Calculated properties

Calculations on an In atom (neighbours O at 2.08, 2.14, 2.24 and 2.28 Å; H at 1.87 Å; nearest metal In at 3.12 Å; 1.87 Å from the defect) at an O vacancy holding one H (charge +1; as H on metal; the missing O was bonded to 3 In and 1 Zn; nearest metals In at 2.2 Å, In at 2.3 Å, Zn at 2.7 Å, In at 2.7 Å and Zn at 3.6 Å) in amorphous indium gallium zinc oxide with an atomic ratio of In:Ga:Zn = 10:1:1 with HSE06 on r2SCAN geometries (remark: such values missed their lab check, which had only other elements; a learned potential made the glass) yield a ¹¹⁵In nuclear quadrupole coupling constant (C_Q) of 145 MHz and an asymmetry ηQ of the quadrupole coupling tensor of 0.59.
Calculations on an In atom (bonded to 6 O; 3.75 Å from the defect) at an O vacancy (charge +2; the missing O was bonded to 2 In and 1 Ga; nearest metals Ga at 2.0 Å, In at 2.3 Å, In at 2.6 Å, Ga at 2.9 Å and Ga at 3.7 Å) in amorphous oxide of In and Ga in the atomic ratio 2:1 with HSE06 on r2SCAN geometries (remark: such values missed their lab check, which had only other elements; a learned potential made the glass) yield a ¹¹⁵In nuclear quadrupole coupling constant (C_Q) of -242 MHz.
Calculations on an In atom (bonded to 6 O at 2.10 to 2.54 Å) in amorphous In-Zn oxide (In:Zn = 2:1) (defect-free, quenched sample 5) with HSE06 on r2SCAN geometries (remark: such values missed their lab check, which had only other elements; a learned potential made the glass) yield a ¹¹⁵In nuclear quadrupole coupling constant (C_Q) of 178 MHz.
Calculations on an In atom (bonded to 5 O; 3.87 Å from the defect) at interstitial H (charge -1; as H on metal; nearest metals In at 1.8 Å, In at 1.9 Å, In at 2.1 Å, Zn at 3.1 Å and In at 3.4 Å) in amorphous oxide of In and Zn in the atomic ratio 5:1 with r2SCAN (remark: such values missed their lab check, which had only other elements; a learned potential made the glass; the structure isn't a minimum in HSE06; usually not the lowest form at this charge) yield a ¹¹⁵In nuclear quadrupole coupling constant (C_Q) of 315 MHz and an asymmetry ηQ of the quadrupole coupling tensor of 0.23.